Calculations on AgIn3Sb2Te2 [P-4m2] (temperature: 300) with Boltzmann equation in PET-MAD, on a structure that the potential relaxed and DFT didn't yield a MLIP-BTE ⟨κ_lat⟩ at 300 K of 2.56 W/mK, a phonon thermal conductivity in the direction of highest conductivity at 300 K from Boltzmann transport calculations with an ML potential of 2.86 W/mK, a MLIP-BTE phonon thermal conductivity at 300 K, minimised over all directions of 1.97 W/mK, a ratio of maximum to minimum directional lattice thermal conductivity at 300 K from the Boltzmann transport equation with a machine learning interatomic potential of 1.45, an average isotopically pure lattice thermal conductivity at 300 K (BTE, machine-learning potential) of 2.57 W/mK and a phonon ⟨Γ/ω⟩ at 300 K (MLIP, BTE) of 3.32 %.
With Boltzmann equation in PET-MAD, on a structure that the potential relaxed and DFT didn't, we obtain for GaZnAgSe3 [Cm] (temperature: 300) a MLIP-BTE ⟨κ_lat⟩ at 300 K of 2.39 W/mK, a phonon thermal conductivity in the direction of highest conductivity at 300 K from Boltzmann transport calculations with an ML potential of 2.57 W/mK, a MLIP-BTE phonon thermal conductivity at 300 K, minimised over all directions of 2.17 W/mK, a ratio of maximum to minimum directional lattice thermal conductivity at 300 K from the Boltzmann transport equation with a machine learning interatomic potential of 1.18, an average isotopically pure lattice thermal conductivity at 300 K (BTE, machine-learning potential) of 2.41 W/mK and a phonon ⟨Γ/ω⟩ at 300 K (MLIP, BTE) of 2.97 %.
Calculations on ZnCd4Te5 [I-4] (temperature: 300) with Boltzmann equation in PET-MAD, on a structure that the potential relaxed and DFT didn't yield a MLIP-BTE ⟨κ_lat⟩ at 300 K of 4.56 W/mK, a phonon thermal conductivity in the direction of highest conductivity at 300 K from Boltzmann transport calculations with an ML potential of 4.61 W/mK, a MLIP-BTE phonon thermal conductivity at 300 K, minimised over all directions of 4.45 W/mK, a ratio of maximum to minimum directional lattice thermal conductivity at 300 K from the Boltzmann transport equation with a machine learning interatomic potential of 1.04, an average isotopically pure lattice thermal conductivity at 300 K (BTE, machine-learning potential) of 4.60 W/mK and a phonon ⟨Γ/ω⟩ at 300 K (MLIP, BTE) of 2.02 %.
Calculations on FeLaTeO6 [P-31c] (temperature: 300) with Boltzmann equation in PET-OMat, on a structure that the potential relaxed and DFT didn't (remark: without scattering by spins) yield a MLIP-BTE ⟨κ_lat⟩ at 300 K of 5.76 W/mK, a phonon thermal conductivity in the direction of highest conductivity at 300 K from Boltzmann transport calculations with an ML potential of 6.06 W/mK, a MLIP-BTE phonon thermal conductivity at 300 K, minimised over all directions of 5.16 W/mK, a ratio of maximum to minimum directional lattice thermal conductivity at 300 K from the Boltzmann transport equation with a machine learning interatomic potential of 1.17, an average isotopically pure lattice thermal conductivity at 300 K (BTE, machine-learning potential) of 5.79 W/mK and a κL along a at 300 K (MLIP, BTE) of 6.06 W/mK.
Calculations on Gd2H4S [R-3m] (temperature: 300) with Boltzmann equation in PET-OMat, on a structure that the potential relaxed and DFT didn't (remark: without scattering by spins) yield a MLIP-BTE ⟨κ_lat⟩ at 300 K of 14.70 W/mK, a phonon thermal conductivity in the direction of highest conductivity at 300 K from Boltzmann transport calculations with an ML potential of 15.84 W/mK, a MLIP-BTE phonon thermal conductivity at 300 K, minimised over all directions of 12.41 W/mK, a ratio of maximum to minimum directional lattice thermal conductivity at 300 K from the Boltzmann transport equation with a machine learning interatomic potential of 1.28, an average isotopically pure lattice thermal conductivity at 300 K (BTE, machine-learning potential) of 15.38 W/mK and a κL along a at 300 K (MLIP, BTE) of 15.84 W/mK.
With Boltzmann equation in PET-MAD, on a structure that the potential relaxed and DFT didn't, we obtain for ZnGa2Te4 [I-4] (temperature: 300) a MLIP-BTE ⟨κ_lat⟩ at 300 K of 6.13 W/mK, a phonon thermal conductivity in the direction of highest conductivity at 300 K from Boltzmann transport calculations with an ML potential of 6.79 W/mK, a MLIP-BTE phonon thermal conductivity at 300 K, minimised over all directions of 5.80 W/mK, a ratio of maximum to minimum directional lattice thermal conductivity at 300 K from the Boltzmann transport equation with a machine learning interatomic potential of 1.17, an average isotopically pure lattice thermal conductivity at 300 K (BTE, machine-learning potential) of 6.31 W/mK and a phonon ⟨Γ/ω⟩ at 300 K (MLIP, BTE) of 0.70 %.
Calculations on CdAg2GeTe4 [I-42m] (temperature: 300) with Boltzmann equation in PET-MAD, on a structure that the potential relaxed and DFT didn't (remark: without scattering by electrons) yield a MLIP-BTE ⟨κ_lat⟩ at 300 K of 1.31 W/mK, a phonon thermal conductivity in the direction of highest conductivity at 300 K from Boltzmann transport calculations with an ML potential of 1.33 W/mK, a MLIP-BTE phonon thermal conductivity at 300 K, minimised over all directions of 1.27 W/mK, a ratio of maximum to minimum directional lattice thermal conductivity at 300 K from the Boltzmann transport equation with a machine learning interatomic potential of 1.05, an average isotopically pure lattice thermal conductivity at 300 K (BTE, machine-learning potential) of 1.32 W/mK and a κL along a at 300 K (MLIP, BTE) of 1.33 W/mK.
With Boltzmann equation in PET-OMAD, on a structure that the potential relaxed and DFT didn't, we obtain for In7Te10 [R32] (temperature: 300) a MLIP-BTE ⟨κ_lat⟩ at 300 K of 0.41 W/mK, a phonon thermal conductivity in the direction of highest conductivity at 300 K from Boltzmann transport calculations with an ML potential of 0.56 W/mK, a MLIP-BTE phonon thermal conductivity at 300 K, minimised over all directions of 0.34 W/mK, a ratio of maximum to minimum directional lattice thermal conductivity at 300 K from the Boltzmann transport equation with a machine learning interatomic potential of 1.66, an average isotopically pure lattice thermal conductivity at 300 K (BTE, machine-learning potential) of 0.41 W/mK and a phonon ⟨Γ/ω⟩ at 300 K (MLIP, BTE) of 2.69 %.
With Boltzmann equation in PET-MAD, on a structure that the potential relaxed and DFT didn't, we obtain for Sc4Ge3O12 [P-1] (temperature: 300, grain: 20) a MLIP-BTE ⟨κ_lat⟩ at 300 K of 5.39 W/mK, a phonon thermal conductivity in the direction of highest conductivity at 300 K from Boltzmann transport calculations with an ML potential of 6.18 W/mK, a MLIP-BTE phonon thermal conductivity at 300 K, minimised over all directions of 4.75 W/mK, a ratio of maximum to minimum directional lattice thermal conductivity at 300 K from the Boltzmann transport equation with a machine learning interatomic potential of 1.30, an average isotopically pure lattice thermal conductivity at 300 K (BTE, machine-learning potential) of 5.41 W/mK and a phonon ⟨Γ/ω⟩ at 300 K (MLIP, BTE) of 2.73 %.
With Boltzmann equation in PET-OMat, on a structure that the potential relaxed and DFT didn't, we obtain for BaCuInF7 [C2/c] (temperature: 300) (remark: without scattering by spins) a MLIP-BTE ⟨κ_lat⟩ at 300 K of 1.18 W/mK, a phonon thermal conductivity in the direction of highest conductivity at 300 K from Boltzmann transport calculations with an ML potential of 1.53 W/mK, a MLIP-BTE phonon thermal conductivity at 300 K, minimised over all directions of 0.77 W/mK, a ratio of maximum to minimum directional lattice thermal conductivity at 300 K from the Boltzmann transport equation with a machine learning interatomic potential of 1.99, an average isotopically pure lattice thermal conductivity at 300 K (BTE, machine-learning potential) of 1.18 W/mK and a κL along a at 300 K (MLIP, BTE) of 1.46 W/mK.
With Boltzmann equation in PET-OMat, on a structure that the potential relaxed and DFT didn't, we obtain for Co10Ge3O16 [R-3m] (temperature: 300) (remark: without scattering by spins) a MLIP-BTE ⟨κ_lat⟩ at 300 K of 7.94 W/mK, a phonon thermal conductivity in the direction of highest conductivity at 300 K from Boltzmann transport calculations with an ML potential of 8.50 W/mK, a MLIP-BTE phonon thermal conductivity at 300 K, minimised over all directions of 7.66 W/mK, a ratio of maximum to minimum directional lattice thermal conductivity at 300 K from the Boltzmann transport equation with a machine learning interatomic potential of 1.11, an average isotopically pure lattice thermal conductivity at 300 K (BTE, machine-learning potential) of 8.08 W/mK and a κL along a at 300 K (MLIP, BTE) of 7.66 W/mK.
Calculations on HgTlO [C2/m] (temperature: 300) with Boltzmann equation in PET-OMAD, on a structure that the potential relaxed and DFT didn't yield a MLIP-BTE ⟨κ_lat⟩ at 300 K of 1.34 W/mK, a phonon thermal conductivity in the direction of highest conductivity at 300 K from Boltzmann transport calculations with an ML potential of 2.48 W/mK, a MLIP-BTE phonon thermal conductivity at 300 K, minimised over all directions of 0.56 W/mK, a ratio of maximum to minimum directional lattice thermal conductivity at 300 K from the Boltzmann transport equation with a machine learning interatomic potential of 4.43, an average isotopically pure lattice thermal conductivity at 300 K (BTE, machine-learning potential) of 1.35 W/mK and a phonon ⟨Γ/ω⟩ at 300 K (MLIP, BTE) of 4.80 %.
Calculations on SnMgP2 [I-42d] (temperature: 300) with Boltzmann equation in PET-MAD, on a structure that the potential relaxed and DFT didn't yield a MLIP-BTE ⟨κ_lat⟩ at 300 K of 16.28 W/mK, a phonon thermal conductivity in the direction of highest conductivity at 300 K from Boltzmann transport calculations with an ML potential of 17.03 W/mK, a MLIP-BTE phonon thermal conductivity at 300 K, minimised over all directions of 15.91 W/mK, a ratio of maximum to minimum directional lattice thermal conductivity at 300 K from the Boltzmann transport equation with a machine learning interatomic potential of 1.07, an average isotopically pure lattice thermal conductivity at 300 K (BTE, machine-learning potential) of 17.11 W/mK and a phonon ⟨Γ/ω⟩ at 300 K (MLIP, BTE) of 0.74 %.
Calculations on zinc hexafluorotitanate [R-3] (temperature: 300) with Boltzmann equation in PET-MAD, on a structure that the potential relaxed and DFT didn't yield a MLIP-BTE ⟨κ_lat⟩ at 300 K of 3.01 W/mK, a phonon thermal conductivity in the direction of highest conductivity at 300 K from Boltzmann transport calculations with an ML potential of 3.64 W/mK, a MLIP-BTE phonon thermal conductivity at 300 K, minimised over all directions of 2.69 W/mK, a ratio of maximum to minimum directional lattice thermal conductivity at 300 K from the Boltzmann transport equation with a machine learning interatomic potential of 1.36, an average isotopically pure lattice thermal conductivity at 300 K (BTE, machine-learning potential) of 3.01 W/mK and a phonon ⟨Γ/ω⟩ at 300 K (MLIP, BTE) of 4.85 %.
Calculations on Ca2BeN2 [I4/mmm] (temperature: 300) with Boltzmann equation in PET-MAD, on a structure that the potential relaxed and DFT didn't yield a MLIP-BTE ⟨κ_lat⟩ at 300 K of 14.27 W/mK, a phonon thermal conductivity in the direction of highest conductivity at 300 K from Boltzmann transport calculations with an ML potential of 15.27 W/mK, a MLIP-BTE phonon thermal conductivity at 300 K, minimised over all directions of 12.27 W/mK, a ratio of maximum to minimum directional lattice thermal conductivity at 300 K from the Boltzmann transport equation with a machine learning interatomic potential of 1.25, an average isotopically pure lattice thermal conductivity at 300 K (BTE, machine-learning potential) of 14.78 W/mK and a phonon ⟨Γ/ω⟩ at 300 K (MLIP, BTE) of 1.23 %.
Calculations on Zn3CdS4 [P-43m] (temperature: 300) with Boltzmann equation in PET-MAD, on a structure that the potential relaxed and DFT didn't yield a MLIP-BTE ⟨κ_lat⟩ at 300 K of 13.83 W/mK, a phonon thermal conductivity in the direction of highest conductivity at 300 K from Boltzmann transport calculations with an ML potential of 13.83 W/mK, a MLIP-BTE phonon thermal conductivity at 300 K, minimised over all directions of 13.83 W/mK, a ratio of maximum to minimum directional lattice thermal conductivity at 300 K from the Boltzmann transport equation with a machine learning interatomic potential of 1.00, an average isotopically pure lattice thermal conductivity at 300 K (BTE, machine-learning potential) of 14.58 W/mK and a phonon ⟨Γ/ω⟩ at 300 K (MLIP, BTE) of 1.45 %.